NaMgSb in P4/nmm, No. 129
functional: r²SCAN+rVV10
bulk modulus B<sub>0</sub>: 30 GPa

Mn<sub>4</sub>Pd<sub>7</sub>Pt in P-1, No. 2
functional: r2SCAN meta-GGA
mean atoms-in-molecules (AIM) basin volume for Mn: 11.3 Å^3
mean atoms-in-molecules (AIM) basin volume for Pd: 16.4 Å^3
mean atoms-in-molecules (AIM) basin volume for Pt: 18.8 Å^3

CaRhAg in Imma
functional: r2SCAN meta-GGA
absorption cross section per particle volume (C<sub>abs</sub>/V) for a small sphere immersed in water, 400 to 700 nm: 20 μm²/μm³
absorption cross section per particle volume (C<sub>abs</sub>/V) for a small sphere immersed in water, 700 to 1350 nm: 4.8 μm²/μm³

C<sub>14</sub>H<sub>13</sub>N<sub>3</sub>O<sub>4</sub>S in P-1, No. 2
functional: r²SCAN+rVV10
electron effective mass at 8° from the a axis: 5.1 m_e
electron effective mass m* along a direction tilted 11° from the reciprocal axis b*: 21 m_e

K4UO5 in P-1
functional: r2SCAN meta-GGA
atomic volume: 17.9 Å³ per atom

C<sub>12</sub>H<sub>14</sub>N<sub>4</sub>O<sub>6</sub> in P-1, No. 2
functional: r²SCAN+rVV10
C 2p orbital occupancy per atom: 2.4
VBM-referenced center of mass of the occupied C 2p partial DOS: -5.83 eV
H 1s orbital occupancy per atom: 0.6
VBM-referenced center of mass of the occupied H 1s partial DOS: -5.98 eV
O 2p orbital occupancy per atom: 4.6
VBM-referenced center of mass of the occupied O 2p partial DOS: -4.07 eV

Sr<sub>2</sub>CaScSe<sub>4</sub> in P2/m, No. 10
functional: r²SCAN+rVV10
calculated band-gap energy: 0.00 eV

SrRuAgP in P4/nmm, No. 129
functional: r2SCAN meta-GGA
bulk modulus B<sub>0</sub>: 66 GPa